Calculated properties

Crystal & Space group & measured & Method & Result \\
\hline
tetragonal Br$_{6}$SeTl$_{2}$ & I4/m & - & r2SCAN+rVV10 & volume 30.3 Å³ per atom \\
orthorhombic C$_{7}$Cr$_{2}$Y$_{5}$ & Cmmm & - & r²SCAN & elastic constant (C44) 115 GPa; elastic constant (C55) 38.6 GPa; elastic constant (C66) 51.5 GPa \\
AgSnGeTe3 & P21/m & - & r2SCAN+rVV10 & plasma frequency 3.10 eV; rms Fermi velocity 5.95 ×10⁵ m/s; resistivity times mean free path 32.5 ×10⁻¹⁶ Ω m²; lowest plasma frequency 1.05 eV; highest plasma frequency 4.12 eV; resistivity times mean free path along best axis 18.8 ×10⁻¹⁶ Ω m² \\
orthorhombic AlC$_{2}$V$_{5}$ & Immm & - & r²SCAN & mean interband ε2 from 800 to 2500 nm 43 \\
monoclinic CaMn$_{4}$O$_{8}$ & C2/m & - & r2SCAN+U & elastic constant (C46) 3.1 GPa \\
hexagonal Ba$_{3}$ScTe$_{5}$ & P6$_{3}$/mcm & - & r2SCAN+rVV10 & interband ε2 (3 eV) 7.5; interband ε2 (5 eV) 9.4 \\
orthorhombic Ir$_{3}$Rh$_{5}$ & Pmm2 & - & r²SCAN & absorption of a small sphere in water (400 to 700 nm) 6.4 μm²/μm³; absorption of a small sphere in water (700 to 1350 nm) 1.6 μm²/μm³ \\
rhombohedral Pd$_{2}$SnSr & R-3m & - & r²SCAN & volume 24.1 Å³ per atom \\
rhombohedral Ba$_{2}$Br$_{6}$NaTl & R3 & - & r2SCAN+rVV10 & mean Bader charge (Na) 0.88 e; mean Bader charge (Tl) 0.67 e; mean Bader charge (Ba) 1.58 e; mean Bader charge (Br) -0.78 e \\
orthorhombic Ge$_{5}$La$_{2}$Mn$_{3}$ & Ibam & - & r²SCAN & electrons per atom (filled shells, Ge 4s) 1.4; band centre from the Fermi level (filled shells, Ge 4s) -8.78 eV; electrons per atom (filled shells, Ge 4p) 2.9; band centre from the Fermi level (filled shells, Ge 4p) -3.09 eV \\
monoclinic C$_{9}$H$_{10}$O$_{3}$ & P2$_{1}$ & - & r2SCAN+rVV10 & gap slope with pressure -132 meV/GPa; calculated gap slope with log volume 1.59 eV; calculated least direct gap slope with log volume 1.46 eV; hydrostatic bulk modulus 12.1 GPa \\
schreibersite (Fe$_{2}$NiP) & - & - & r²SCAN & field gradient Vzz (Ni) 3.06 ×10²¹ V/m²; field gradient's asymmetry (Ni) 0.45; quadrupole coupling size (Ni) 12.0 MHz; highest NQR line (Ni) 6.19 MHz; field gradient Vzz (P) -2.19 ×10²¹ V/m²; field gradient's asymmetry (P) 0.89 \\
Sr5Si2Bi & I4/mcm & - & r²SCAN & formation energy -0.71 eV per atom \\
monoclinic Bi$_{3}$Cr$_{2}$O$_{12}$Sc & C2/c & - & r²SCAN & formation energy -1.95 eV per atom \\
orthorhombic barium bromate (Ba(BrO$_{3}$)$_{2}$) & Fdd2 & - & r²SCAN & electron effective mass 2.90 electron masses \\
orthorhombic Al$_{3}$Au$_{3}$La & Pmmn & - & r²SCAN & shear modulus 35.8 GPa; Young's modulus 96.6 GPa; Poisson ratio 0.35; density 9.88 g/cm³; hydrostatic bulk modulus 105 GPa; universal anisotropy index 1.1 \\
La2Rh4GaP3 & P-4m2 & - & r²SCAN & plasma frequency 3.33 eV; rms Fermi velocity 3.29 ×10⁵ m/s; resistivity times mean free path 16.1 ×10⁻¹⁶ Ω m²; lowest plasma frequency 1.87 eV; highest plasma frequency 3.85 eV; resistivity times mean free path along best axis 12.1 ×10⁻¹⁶ Ω m² \\
Y3GaTe6 & Cmc21 & - & r2SCAN + spin-orbit coupling & valence spin splitting 0.00 meV; conduction spin splitting 4 meV \\
trigonal O$_{7}$Si$_{2}$Tl$_{6}$ & P-3 & - & r2SCAN + spin-orbit coupling & valence spin splitting 0.00 meV; valence spin splitting coefficient α 0.00 eV Å; conduction spin splitting 0.00 meV; conduction spin splitting coefficient α 0.00 eV Å \\
Sc5AlSb2 & I4/mcm & - & r²SCAN & states at Fermi level with spin-orbit coupling 0.67 per eV per atom \\
RbSnCl3 & Pnma & - & r2SCAN+rVV10 & electrons per atom (filled shells, Rb 4p) 6.0; band centre from the valence band top (filled shells, Rb 4p) -9.48 eV; electrons per atom (filled shells, Sn 5s) 1.9; band centre from the valence band top (filled shells, Sn 5s) -4.32 eV; electrons per atom (filled shells, Sn 5p) 1.4; electrons per atom (filled shells, Cl 3p) 5.5 \\
orthorhombic Cu$_{6}$SiSn & Pmm2 & - & r²SCAN & electrons per atom (filled shells, Cu 3d) 9.8; band centre from the Fermi level (filled shells, Cu 3d) -3.49 eV; electrons per atom (filled shells, Sn 5s) 1.5; band centre from the Fermi level (filled shells, Sn 5s) -8.33 eV; electrons per atom (filled shells, Sn 5p) 3.4; band centre from the Fermi level (filled shells, Sn 5p) -4.16 eV \\
Cs2BaCeSe4 & P2/m & - & r2SCAN+rVV10 & hole mass (at 3° from a) 0.70 m_e; hole mass (along b) 1.1 m_e; hole mass (at 3° from the normal to the ab plane) 1.2 m_e \\
tetragonal AsHfNiO$_{6}$ & P4$_{2}$nm & - & r2SCAN+U & energy above hull 156 meV/atom; density 7.18 g/cm³; formation energy with spin-orbit coupling -2.015 eV/atom \\
Na2GeAs2 & Ibam & - & HSE06 & calculated least direct gap 1.31 eV; calculated band gap with spin-orbit coupling 1.03 eV \\
orthorhombic FeRuSc & Imma & - & r²SCAN & interband ε2 (3 eV) 16; interband ε2 (5 eV) 8.1 \\
LaMgPt4Ga2 & R-3m & - & r²SCAN & states at Fermi level with spin-orbit coupling 0.37 per eV per atom \\
Fe3Rh3Pt2 & Pmmm & - & r²SCAN & volume 13.7 Å³ per atom \\
monoclinic C$_{13}$H$_{10}$N$_{2}$O$_{4}$ & P2$_{1}$ & - & r2SCAN + spin-orbit coupling & valence spin splitting 0.00 meV; conduction spin splitting 0.00 meV \\
Na6MnO4 & P63mc & - & r2SCAN+U & nearest neighbours (Mn–O) 2.02 Å; nearest neighbours (Na–O) 2.29 Å \\
orthorhombic beryllium bromide (BeBr$_{2}$) & Ibam & density 3.465 g/cm³ (orthorhombic, 298 K) & r2SCAN+rVV10 & shear modulus 7.4 GPa; Young's modulus 18.5 GPa; Poisson ratio 0.25; density 3.57 g/cm³; hydrostatic bulk modulus 10.8 GPa; universal anisotropy index 2.6 \\
hexagonal C$_{2}$GeHf$_{3}$ & P6$_{3}$/mmc & - & r²SCAN & mean interband ε2 from 800 to 2500 nm 20 \\